According to r2SCAN+D3(BJ)-ATM, Cs2VF4 (100) in I4/mmm (8.5-Å-thick slab) (remark: not the ground state) has an electron affinity of 0.48 eV.

According to r2SCAN, a Zn atom occupying a Cu lattice site (site 2 of 4) in PtCu3 in R-3m (16.7% Zn doping) has a density of states within about 0.4 eV of the Fermi level of 0.339 states/eV per atom.

At the PBEsol level, the (100) surface of WTi3Mo2C6 in C2/m (9.2 Å film) shows a work function of 4.14 eV.

At the r2SCAN+D3(BJ)-ATM level, a neutral vacant La site in LaInO3 in P2_1/m (30-atom cell, μi = μi(pure element)) (remark: doubtful: it includes the strain energy of another functional's geometry) shows a formation energy of 14.43 eV.

At the PBEsol level, PrB4 in P4/mbm shows a lattice constant a of 7.113 Å, a lattice constant c of 4.037 Å, a density of 5.990 g/cm³, a mean distance to the nearest neighbour of 1.900 Å and a shortest distance between two atoms of 1.636 Å. In experiments on it, a = 7.2, c = 4.11 Å (tetragonal, UB4 type, X-ray diffraction) and the density is 5.739 g/cm³ (X-ray density).

According to PBEsol, ordered In0.25Al0.75As0.5Sb0.5 in R3m has a hole mass (harmonic mean over directions) of 0.140 m_e, a shear modulus (Hill average) of 30.20 GPa, a Young's modulus (Hill average) of 77.11 GPa, an elastic constant C11 of 102.8 GPa and an elastic constant C12 of 36.89 GPa.

At the HSE06 level, AgZn2Ga in P4/mmm (remark: doubtful: the k-mesh, or the interpolation on it, may be too coarse) shows a density of states within about 0.4 eV of the Fermi level of 0.235 states/eV per atom.

At the HSE06 level, the (100) surface of β-MoB in Cmcm (9.4 Å film) shows a work function of 4.35 eV.